Calculated properties

compound & space group & case & measured & method & remark & result \\
\hline
yttrium tungstate & P-1, triclinic & temperature: 300 & - & DFT-r2SCAN & - & lattice thermal conductivity in r2SCAN at 300 K in the best direction 1.68 W/(m K); mean lattice thermal conductivity with one isotope of each element at 300 K by the Boltzmann equation in r2SCAN 1.47 W/(m K); share of the heat-carrying phonons' scattering that is by four-phonon collisions at 300 K by the Boltzmann equation in r2SCAN 10.0 %; free path beyond which half of the heat is carried at 300 K by the Boltzmann equation in r2SCAN 11.4 nm; lattice thermal conductivity along a at 300 K by the Boltzmann equation in r2SCAN 1.60 W/(m K); lattice thermal conductivity along b at 300 K by the Boltzmann equation in r2SCAN 1.49 W/(m K) \\
Ge2 Mo1 Tc1 Th1 & I-4m2, tetragonal & - & - & DFT-PBEsol & - & density 10.24 g/cm³; energy above competing phases 135 meV/atom; states at Fermi level 1.22 per eV per atom \\
As1 Ba1 Na1 Se3 & P-3, trigonal & - & - & r²SCAN+D3 & - & bulk modulus 28 GPa \\
As1 Bi2 I3 S1 Te2 & P3m1, trigonal & - & - & HSE06 with spin-orbit coupling & - & overall share of the conduction edge's spins on one axis in HSE06 50 %; valley splitting of the valence edge in HSE06 0.000 meV; excess of the least direct gap over the band gap with spin-orbit coupling in HSE06 0.01 eV \\
Ba2 Ir1 O6 Sc1(110) & Fm-3m, cubic & - & - & DFT-r2SCAN & - & work function 4.3 eV \\
NaPb2Mn2V3O12 & I41/acd & - & - & r²SCAN+U & - & shear modulus 39 GPa; Young's modulus 104 GPa \\
ZrBeB & P63/mmc & (20-23) surface & - & DFT-r2SCAN & - & surface energy 2.6 J/m2 \\
ThB12 & Fm-3m & - & - & DFT-r2SCAN & - & volume 8 Å³/atom \\
Fe1 Gd1 Ni4(131) & Cmmm, orthorhombic & - & - & DFT-r2SCAN & - & surface energy 2.0 J/m2 \\
Nb4 Sc1 Te4 & I4/m, tetragonal & - & - & r²SCAN+rVV10 & - & formation energy -0.5 eV/atom \\
Sb1 Sc4 Te3 & Pm-3m, cubic & - & - & r²SCAN, from the optical spectrum & - & plasma energy of the free electrons 4.50 eV \\
Cu1 Sb1 Sn2 Te4 & R3m, rhombohedral & carriers: holes, per-atom: 0.05 & - & DFT-PBEsol & - & superconducting temperature with 0.05 holes per atom 1.3 K; superconducting temperature by anisotropic theory with 0.05 holes per atom 1.6 K; electron-phonon coupling λ with 0.05 holes per atom 0.56; logarithmic mean energy of the phonons that couple with 0.05 holes per atom 6.7 meV \\
Ag1 B3 Mg2 & P-3m1, trigonal & - & - & DFT-r2SCAN & - & calculated band gap 0.0 eV \\
B1 Pa1 Ru3(111) & Pm-3m, cubic & - & - & DFT-r2SCAN & - & surface energy 2.5 J/m2 \\
CdSb2Se2S2 & R-3m & - & - & r²SCAN+D4 & - & volume 25 Å³/atom \\
Ba2 O7 Zn5 & Cmc2$_{1}$, orthorhombic & - & - & DFT-r2SCAN & - & static dielectric constant 12 \\
vulcanite cupric telluride & - & - & - & optB86b-vdW & - & calculated band gap 0.0 eV \\
tantalum diboride & P6$_{3}$/mmc, hexagonal & - & TaB2 (P6/mmm): density = 12.58 g/cm³; TaB2 (hexagonal, P6/mmm): cohesive energy = 7.37 eV per atom (atomization energy from thermochemical data at 298 K) & DFT-r2SCAN & - & density 10.77 g/cm³; cohesive energy 7.07 eV/atom; states at Fermi level 0.534 per eV per atom \\
NaSiB6 & Imma & - & - & r²SCAN+rVV10 & - & calculated band gap 2.1 eV \\
Mg1 Mo1 N2 & P6$_{3}$/mmc, hexagonal & - & - & DFT-HSE06 & - & calculated least direct gap 2.38 eV \\
B1 Be2 Cu1 S4 & I-42m, tetragonal & temperature: 300, mass of: Be, mass: 37.2 & - & Boltzmann equation in r²SCAN, with Be's mass set to 37.2 & - & share of the lattice thermal conductivity that is tunnelling between modes at 300 K by the Boltzmann equation in r2SCAN, with one element's mass changed 0.75 %; share of the heat-carrying phonons' scattering that is by four-phonon collisions at 300 K by the Boltzmann equation in r2SCAN, with one element's mass changed 5.7 %; free path beyond which half of the heat is carried at 300 K by the Boltzmann equation in r2SCAN, with one element's mass changed 204.5 nm; lattice thermal conductivity along a at 300 K by the Boltzmann equation in r2SCAN, with one element's mass changed 17.73 W/(m K); lattice thermal conductivity along b at 300 K by the Boltzmann equation in r2SCAN, with one element's mass changed 17.73 W/(m K); lattice thermal conductivity along c at 300 K by the Boltzmann equation in r2SCAN, with one element's mass changed 20.51 W/(m K) \\
HfTiNb3Tc & P4mm & (110) surface & - & DFT-PBEsol & - & surface energy 2.2 J/m2 \\
MoTe3O9 & P31c & - & - & DFT-PBEsol & - & calculated band gap 2.5 eV \\
C3 F15 Hf6 N6 Na1 O2 & P-6m2, hexagonal & - & - & DFT-r2SCAN & - & density 4.78 g/cm³; energy above competing phases 69 meV/atom; cohesive energy 6.18 eV/atom \\
Al5 Ga3 O12 & Cm, monoclinic & - & - & DFT-HSE06 & - & formation energy -2.7 eV/atom \\
C1 Hf2 N1(001) & I4$_{1}$/amd, tetragonal & - & - & DFT-r2SCAN & - & surface energy 1.8 J/m2 \\
Ga2 N4 Si1 Zn1(112) & I-42m, tetragonal & - & - & DFT-r2SCAN & may be polar & surface energy 2.7 J/m2 \\
Ir3 Mg1 Nb1 Sb3 V1 & Cm, monoclinic & - & - & DFT-r2SCAN & - & bulk modulus 162 GPa \\
CdCl2-type nickel(IV) oxide & - & - & - & DFT-r2SCAN & - & calculated band gap 1.4 eV \\
Ge2 Te3 & C2, monoclinic & - & - & r²SCAN+rVV10 & - & density 5.19 g/cm³; energy above competing phases 27 meV/atom; cohesive energy 3.15 eV/atom \\
Ge4 Si3 Ti9 & I-42m, tetragonal & spin-orbit: if heavy & - & phonons alone in r²SCAN, at 300 K & - & phonon-limited resistivity at 300 K in r2SCAN, with any correction for spin-orbit coupling 61.66 μΩ cm; mean free path of electrons at 300 K in r2SCAN, with any correction for spin-orbit coupling 5.5 nm \\
B2 Fe1 O12 P3 & C2, monoclinic & - & - & r²SCAN+U & - & formation energy -2.4 eV/atom \\